Computed values

| Compound | Symmetry | Case | Functional | Remark | Result |
|---|---|---|---|---|---|
| Sn3Ge8Si | P3m1 | Al substituting for Si, 1 in 4 | LDA | doubtful | substitution energy -0.2 eV |
| Ir$_{2}$CuZn | P4mm | neutral missing Cu atom (v$_{Cu}$), vs. pure elements, 32 atoms/cell | GGA-PBEsol | - | formation enthalpy 1.2 eV |